DFT results

* LaRhSn (space group P-62m): r²SCAN ħω_max 24 meV
* TaRh3Al2 (space group P4/mmm): r²SCAN ħω_max 50 meV
* SrPtAs (space group P63/mmc): r²SCAN ħω_max 28 meV
* TaW3 (space group Fm-3m): r²SCAN ħω_max 27 meV
* Cu2AlS3 (space group Imm2): r²SCAN ħω_max 56 meV
* LaAl4 (space group I4/mmm): r²SCAN ħω_max 48 meV
* WRu7 (space group P-6m2): r²SCAN ħω_max 33 meV
* Rh2GeAs (space group Pmc21): r²SCAN ħω_max 35 meV
* Rh3Te8 (space group R-3): r²SCAN ħω_max 25 meV
* LaNi2Al5 (space group Immm): r²SCAN ħω_max 56 meV
* Sr2CuGe3 (space group Fmmm): r²SCAN ħω_max 32 meV
* LuNi2Al3 (space group P6/mmm): r²SCAN ħω_max 52 meV
* NaCl-type yttrium bismuthide: r²SCAN ħω_max 21 meV
* HfMoAs (space group P-62m): PBEsol + SOC ħω_max 43 meV
* Co3NiSi8 (space group Pm-3m): r²SCAN ħω_max 52 meV
* Mg2Pd (space group Fd-3m): r²SCAN ħω_max 39 meV
* BaZnSi (space group P63/mmc): r²SCAN ħω_max 36 meV
* Zr3O (space group P6322): r²SCAN ħω_max 54 meV
* Mg2Ni3Ga (space group R-3m): r²SCAN ħω_max 43 meV
* Sr2MgZn7 (space group P-4m2): r²SCAN ħω_max 30 meV
* Zr5CuBi3 (space group P63/mcm): PBEsol + SOC ħω_max 30 meV
* chalcopyrite silver gallium sulfide, holes in the valence band: PBEsol on HSE06 bands + SOC (remark: The power factor isn't converged with the carriers' mesh of wavevectors) ħω_max 48 meV
* Rh4AlSi3 (space group R3): r²SCAN ħω_max 50 meV
* Zr3Rh2PdZn3 (space group P-62m): r²SCAN ħω_max 29 meV
* WRu3 (space group P-6m2): PBEsol + SOC ħω_max 31 meV
* LuCuIn (space group P-62m): r²SCAN ħω_max 26 meV
* NbRu6Al5 (space group Immm): r²SCAN ħω_max 44 meV
* YPtSn (space group P-62m): r²SCAN ħω_max 24 meV
* Ca2Cu2Ga (space group Immm): r²SCAN ħω_max 28 meV
* Mg2Cu (space group Fddd): r²SCAN ħω_max 35 meV
* NiCu3 (space group Cmmm): r²SCAN ħω_max 35 meV
* geikielite (magnesium titanate) (space group R-3), mobile electrons: PBEsol on HSE06 bands (remark: At their thermal speed the carriers would travel less than 0.5 nm between collisions, so transport in bands, which the calculation assumes, doesn't hold) ħω_max 104 meV